First-principles data

atomic S adsorbed on Ir(111), with a quarter layer of O in fcc hollows (2×2), adsorbate density 0.98 nm^-2
functional: r²SCAN+rVV10
shortest bond from adsorbate S to surface Ir: 2.28 Å